Crystal & Symmetry & System & Functional & Calculated E_gap [eV] \\
\hline
PuGe2 & C2/c & +2.25% uniaxial strain along [001] & DFT (LDA) & 0.00 \\
Co2 Ga3 Ni1 & P4/mmm, #123 & - & DFT-r2SCAN & 0.00 \\
NbSn & Pm-3m & - & rVV10 & 0.00 \\
F6 Li2 Sn1 & P312, #149 & - & DFT-PBEsol & 5.15 \\